When an In dopant on a Cd site (In(Cd)) (next to 1 S, 1 Se and 2 Te) in Cd4SSe2Te (space group Pma2, No. 28) (1 out of 16) is calculated with HSE06 hybrid DFT, the computed maximum gap around the Fermi energy is 1.121 eV and the computed occupied-unoccupied gap is 0.000 eV.